Pb<sub>2</sub>TiSnO<sub>6</sub> (space group Fm-3m), +2% [110] uniaxial strain by GGA-PBEsol => density ρ 8.733 g cm⁻³, average nearest-neighbor distance 2.113 Å, d<sub>min</sub>(O–first shell) 1.942 Å, distance from oxygen to the furthest atom in its first coordination sphere 2.061 Å, strain averaged over the two transverse directions -0.556 %
lithium aluminum oxide (space group R3m) by GGA-PBE => density ρ 3.033 g cm⁻³, average nearest-neighbor distance 1.895 Å, a-axis lattice constant 2.841 Å, c lattice constant 15.49 Å, shortest distance between aluminum and a neighbouring atom 1.882 Å; vs expt.: LiAlO2 (phase not stated): density 2.615 g/cm³
CSiO<sub>4</sub> (space group F-43m) by GGA-PBEsol => density ρ 2.152 g cm⁻³, average nearest-neighbor distance 1.406 Å, a-axis lattice constant 6.849 Å, average distance from the C site to its 4 nearest neighbors 1.367 Å
SnSi3 (space group P3m1) by GGA-PBEsol => density ρ 3.622 g cm⁻³, average nearest-neighbor distance 2.417 Å, a-axis lattice constant 4.014 Å, c lattice constant 6.670 Å, average distance from the Sn site to its 4 nearest neighbors 2.542 Å
BiPb<sub>2</sub>NbO<sub>6</sub> (space group P4/mmm) by r²SCAN => density ρ 8.866 g cm⁻³, average nearest-neighbor distance 2.233 Å, a-axis lattice constant 4.243 Å, c lattice constant 8.451 Å, average distance from the Bi site to its 6 nearest neighbors 2.183 Å
MnCuCoNi<sub>5</sub> (space group Pmmm) by GGA-PBEsol => density ρ 9.166 g cm⁻³, average nearest-neighbor distance 2.458 Å, a-axis lattice constant 3.496 Å, b-axis lattice constant 4.929 Å, c lattice constant 4.950 Å, average distance from the Cu site to its 12 nearest neighbors 2.468 Å
tantalum phosphide (space group P-6m2) by GGA-PBEsol => density ρ 11.36 g cm⁻³, average nearest-neighbor distance 2.519 Å, a-axis lattice constant 3.283 Å, c lattice constant 3.319 Å, average distance from the P site to its 6 nearest neighbors 2.519 Å; vs expt.: TaP (tetragonal, I41md): density 11.15 g/cm³
Na<sub>6</sub>CS (space group P-6m2) by GGA-PBEsol => density ρ 1.786 g cm⁻³, average nearest-neighbor distance 2.643 Å, a-axis lattice constant 4.777 Å, c lattice constant 8.563 Å, average distance from the S site to its 11 nearest neighbors 3.077 Å